Relaxed structures from a DFT study of these cases:
- the reaction Sn(SCH3)2* + F* + CH3SH(g) → Sn(SCH3)3* + HF(g) at a top Sn atom (originally bonded to 5 O and 1 F) on fluorinated rutile SnO2(110), with 9.3 F per nm²
- the reaction Sn(SCH3)3* + F* → Sn vacancy + SnF(SCH3)3(g) at a top Sn atom (originally bonded to 5 O and 1 F) on fluorinated rutile SnO2(110), with 9.3 F per nm²
- the reaction Sn* + 4 F* → Sn vacancy + SnF4(g) at a top Sn atom (originally bonded to 5 O and 1 F) on fluorinated rutile SnO2(110), with 9.3 F per nm²
- the reaction Sn* + 4 F* + 3 CH3SH(g) → Sn vacancy + SnF(SCH3)3(g) + 3 HF(g) at a top Sn atom (originally bonded to 5 O and 1 F) on fluorinated rutile SnO2(110), with 9.3 F per nm²
- a top Sn atom (originally bonded to 5 O and 1 F) carrying 2 SCH3 (the surface has 2 F fewer) on fluorinated rutile SnO2(110), with 9.3 F per nm²
- a top Sn atom (originally bonded to 5 O and 1 F) carrying 3 SCH3 (the surface has 3 F fewer) on fluorinated rutile SnO2(110), with 9.3 F per nm²

They can include metastable forms and reference structures, such as a clean host or a free molecule. Learned potentials proposed many of the starting structures, and made any amorphous part.

A slab (C3F21H9O84S3Sn48), relaxed in r2SCAN+rVV10 with the first 78 atoms held:
168
Lattice="11.7086 0 0 4.0184 10.9974 0 0 0 35" pbc="T T F"
F 2.622 1.834 6.001
F 5.241 3.667 6.001
F 7.865 5.499 6.001
F 10.487 7.33 6.001
F 13.108 9.16 6
F 4.019 10.996 6
F 7.162 0.92 6.77
F 9.783 2.751 6.77
F 12.404 4.586 6.769
F 3.317 6.419 6.77
F 5.939 8.251 6.77
F 8.559 10.085 6.769
Sn 11.705 0.003 7.896
Sn 2.618 1.837 7.897
Sn 5.239 3.67 7.898
Sn 7.86 5.502 7.898
Sn 10.481 7.336 7.897
Sn 13.102 9.168 7.897
O 9.626 0.187 8.003
O 4.697 1.655 8.011
O 12.247 2.02 8.004
O 7.318 3.487 8.01
O 3.159 3.853 8.006
O 9.939 5.321 8.011
O 5.781 5.686 8.006
O 12.56 7.154 8.012
O 8.402 7.519 8.005
O 3.473 8.987 8.01
O 11.023 9.352 8.005
O 6.094 10.82 8.011
Sn 5.851 0.004 8.1
Sn 8.472 1.837 8.101
Sn 11.093 3.67 8.098
Sn 13.714 5.503 8.1
Sn 4.627 7.336 8.1
Sn 7.248 9.169 8.099
O 7.161 0.921 9.353
O 9.782 2.755 9.352
O 12.402 4.587 9.352
O 3.316 6.42 9.352
O 5.937 8.254 9.352
O 8.558 10.087 9.352
O 11.704 0.006 9.982
O 2.617 1.838 9.983
O 5.239 3.671 9.983
O 7.86 5.503 9.983
O 10.481 7.336 9.983
O 13.102 9.17 9.983
Sn 1.308 0.92 11.277
Sn 3.929 2.753 11.277
Sn 6.55 4.586 11.278
Sn 9.171 6.419 11.278
Sn 11.792 8.252 11.277
Sn 14.413 10.085 11.277
O 9.217 0.772 11.363
Sn 7.162 0.921 11.416
O 5.106 1.071 11.364
O 11.839 2.604 11.364
Sn 9.783 2.753 11.415
O 7.727 2.903 11.363
O 2.751 4.437 11.364
Sn 12.404 4.586 11.414
O 10.348 4.736 11.364
O 5.373 6.27 11.362
Sn 3.317 6.42 11.415
O 12.969 6.569 11.362
O 7.994 8.103 11.363
Sn 5.938 8.252 11.415
O 3.882 8.402 11.363
O 10.614 9.936 11.362
Sn 8.559 10.085 11.415
O 6.503 10.235 11.362
O 11.706 0.004 12.594
O 2.618 1.837 12.595
O 5.239 3.671 12.595
O 7.86 5.504 12.595
O 10.482 7.336 12.595
O 13.102 9.169 12.594
O 7.163 0.923 13.403
O 9.773 2.72 13.458
O 12.407 4.575 13.46
O 3.325 6.404 13.46
O 5.939 8.266 13.461
O 8.575 10.102 13.475
Sn 2.62 1.839 14.631
Sn 5.249 3.67 14.61
Sn 7.865 5.517 14.644
Sn 10.488 7.322 14.625
Sn 4.02 10.987 14.637
O 9.667 0.131 14.723
O 4.658 1.7 14.683
O 12.276 1.976 14.713
O 7.303 3.553 14.69
Sn 11.082 3.653 14.744
O 3.175 3.822 14.703
O 9.909 5.336 14.667
O 5.811 5.671 14.71
O 12.55 7.168 14.673
O 8.424 7.497 14.684
O 3.445 9.006 14.707
Sn 13.088 9.163 14.654
O 11.043 9.298 14.676
O 6.081 10.855 14.698
Sn 5.895 0.033 14.79
Sn 8.431 1.806 14.785
Sn 13.71 5.495 14.786
Sn 4.628 7.341 14.769
Sn 7.267 9.182 14.766
O 7.145 0.942 16.017
O 9.795 2.721 16.048
O 12.376 4.551 16.093
O 3.323 6.417 16.079
O 5.936 8.298 16.081
O 8.561 10.131 16.107
O 5.215 3.73 16.647
O 2.644 1.817 16.724
O 7.878 5.577 16.746
O 10.494 7.263 16.652
O 13.082 9.072 16.741
O 4.074 10.95 16.716
F 7.741 3.064 17.791
Sn 3.945 2.812 17.923
Sn 6.49 4.675 17.9
F 10.668 9.855 17.907
Sn 14.383 10.076 17.945
Sn 1.324 0.905 17.971
Sn 9.228 6.434 18.049
Sn 11.788 8.11 18.005
Sn 9.758 2.601 18.066
O 2.759 4.401 18.094
O 5.367 6.307 18.068
O 12.979 6.498 18.068
O 8.005 8.123 18.105
O 3.852 8.444 18.111
Sn 8.615 10.105 18.137
O 9.323 0.702 18.2
O 11.835 2.515 18.153
Sn 12.369 4.534 18.178
O 10.257 4.602 18.194
Sn 3.306 6.424 18.153
Sn 5.933 8.299 18.15
O 6.547 10.298 18.215
O 5.007 1.134 18.374
O 5.436 3.544 19.236
F 2.568 1.897 19.324
F 7.808 5.467 19.309
O 10.491 7.332 19.28
F 13.064 9.13 19.303
F 4.106 10.94 19.319
Sn 6.001 1.725 20.147
F 12.382 4.455 20.101
F 3.345 6.382 20.072
F 5.983 8.24 20.08
S 8.493 2.102 20.493
S 9.469 10.164 20.546
H 3.28 0.114 21.148
H 3.338 3.89 21.192
H 7.665 4.272 21.286
H 7.379 9.336 21.308
H 4.873 4.734 21.511
C 7.906 10.274 21.48
C 8.395 3.538 21.614
H 9.388 3.988 21.595
C 4.172 3.995 21.882
S 4.972 2.386 22.219
H 8.161 10.398 22.529
H 8.158 3.179 22.612
H 3.79 4.308 22.853

A slab (C3F21H9O84S3Sn48), relaxed in r2SCAN+rVV10 with the first 78 atoms held:
168
Lattice="11.7086 0 0 4.0184 10.9974 0 0 0 35" pbc="T T F"
F 2.622 1.834 6.001
F 5.241 3.667 6.001
F 7.865 5.499 6.001
F 10.487 7.33 6.001
F 13.108 9.16 6
F 4.019 10.996 6
F 7.162 0.92 6.77
F 9.783 2.751 6.77
F 12.404 4.586 6.769
F 3.317 6.419 6.77
F 5.939 8.251 6.77
F 8.559 10.085 6.769
Sn 11.705 0.003 7.896
Sn 2.618 1.837 7.897
Sn 5.239 3.67 7.898
Sn 7.86 5.502 7.898
Sn 10.481 7.336 7.897
Sn 13.102 9.168 7.897
O 9.626 0.187 8.003
O 4.697 1.655 8.011
O 12.247 2.02 8.004
O 7.318 3.487 8.01
O 3.159 3.853 8.006
O 9.939 5.321 8.011
O 5.781 5.686 8.006
O 12.56 7.154 8.012
O 8.402 7.519 8.005
O 3.473 8.987 8.01
O 11.023 9.352 8.005
O 6.094 10.82 8.011
Sn 5.851 0.004 8.1
Sn 8.472 1.837 8.101
Sn 11.093 3.67 8.098
Sn 13.714 5.503 8.1
Sn 4.627 7.336 8.1
Sn 7.248 9.169 8.099
O 7.161 0.921 9.353
O 9.782 2.755 9.352
O 12.402 4.587 9.352
O 3.316 6.42 9.352
O 5.937 8.254 9.352
O 8.558 10.087 9.352
O 11.704 0.006 9.982
O 2.617 1.838 9.983
O 5.239 3.671 9.983
O 7.86 5.503 9.983
O 10.481 7.336 9.983
O 13.102 9.17 9.983
Sn 1.308 0.92 11.277
Sn 3.929 2.753 11.277
Sn 6.55 4.586 11.278
Sn 9.171 6.419 11.278
Sn 11.792 8.252 11.277
Sn 14.413 10.085 11.277
O 9.217 0.772 11.363
Sn 7.162 0.921 11.416
O 5.106 1.071 11.364
O 11.839 2.604 11.364
Sn 9.783 2.753 11.415
O 7.727 2.903 11.363
O 2.751 4.437 11.364
Sn 12.404 4.586 11.414
O 10.348 4.736 11.364
O 5.373 6.27 11.362
Sn 3.317 6.42 11.415
O 12.969 6.569 11.362
O 7.994 8.103 11.363
Sn 5.938 8.252 11.415
O 3.882 8.402 11.363
O 10.614 9.936 11.362
Sn 8.559 10.085 11.415
O 6.503 10.235 11.362
O 11.706 0.004 12.594
O 2.618 1.837 12.595
O 5.239 3.671 12.595
O 7.86 5.504 12.595
O 10.482 7.336 12.595
O 13.102 9.169 12.594
O 7.173 0.952 13.397
O 8.568 10.106 13.443
O 9.765 2.735 13.469
O 12.396 4.585 13.46
O 3.323 6.416 13.461
O 5.917 8.252 13.452
Sn 2.619 1.849 14.648
Sn 5.241 3.663 14.637
Sn 7.865 5.521 14.642
Sn 10.485 7.335 14.626
O 11.043 9.307 14.636
Sn 15.722 10.996 14.637
Sn 5.904 0.043 14.735
O 9.661 0.138 14.71
O 4.658 1.697 14.671
O 12.273 1.983 14.713
O 7.298 3.558 14.731
O 3.18 3.83 14.685
O 9.912 5.349 14.695
O 5.805 5.663 14.745
O 12.548 7.178 14.698
O 8.419 7.498 14.657
O 3.438 9.01 14.73
Sn 7.249 9.175 14.711
Sn 13.083 9.172 14.661
O 6.074 10.857 14.701
Sn 8.434 1.812 14.81
Sn 11.078 3.659 14.758
Sn 13.71 5.497 14.776
Sn 4.619 7.339 14.783
O 7.14 0.913 16.01
O 8.575 10.097 15.994
O 9.789 2.729 16.073
O 12.401 4.55 16.083
O 3.325 6.402 16.079
O 5.953 8.287 16.07
O 0.006 0.002 16.71
O 2.655 1.849 16.742
O 5.21 3.669 16.711
O 7.878 5.624 16.749
O 10.47 7.351 16.66
O 13.017 9.15 16.765
F 7.748 3.092 17.888
Sn 6.485 4.7 17.866
Sn 1.3 0.948 17.951
Sn 9.235 6.48 18.049
O 12.989 6.517 18.036
Sn 11.781 8.13 18.036
Sn 14.36 10.123 17.963
Sn 8.524 10.192 17.963
O 11.838 2.56 18.15
Sn 3.997 2.717 18.074
Sn 9.775 2.661 18.108
O 2.815 4.376 18.138
O 10.294 4.675 18.128
O 5.372 6.336 18.074
Sn 3.31 6.42 18.149
Sn 5.903 8.334 18.143
O 3.822 8.462 18.069
O 6.484 10.313 18.116
Sn 12.409 4.55 18.164
O 8.017 8.215 18.156
F 10.529 9.817 18.152
O 9.334 0.759 18.316
O 4.952 1.019 18.433
O 5.497 3.644 19.332
F 7.797 5.518 19.302
O 10.509 7.313 19.316
F 13.081 9.119 19.325
F 4.113 10.953 19.308
F 2.5 1.89 19.357
H 7.526 0.024 19.999
F 12.389 4.511 20.089
F 3.332 6.444 20.07
F 5.946 8.338 20.067
S 9.038 2.721 20.645
H 9.395 5.121 20.923
Sn 6.516 2.915 20.952
H 10.917 9.708 21.009
C 11.266 10.741 21.01
H 5.19 6.016 21.092
H 10.737 4.115 21.497
C 9.654 4.222 21.47
H 6.892 6.418 21.491
S 5.834 0.739 21.609
H 12.115 10.838 21.682
C 5.943 6.058 21.873
H 9.234 4.244 22.474
S 6.126 4.445 22.711
H 5.588 6.733 22.651
